DFT results

Within HSEsol, Ba2CoZnO2S2 (#156) (+3.6% (0001) biaxial strain, out-of-plane dimension fixed) is found to have a largest local spin magnetic moment μ_spin of 2.607 Bohr magnetons. In4Cd3 (#166) (at 1.5 GPa) was studied in DFT (r2SCAN) (remark: doubtful: the k-mesh, or the interpolation on it, may be too coarse), where its a-axis lattice constant equals 5.078 Å, its length of lattice vector c equals 22.89 Å, its d_min(Cd–first shell) equals 3.078 Å and its largest Cd–ligand distance in the first coordination shell equals 3.744 Å.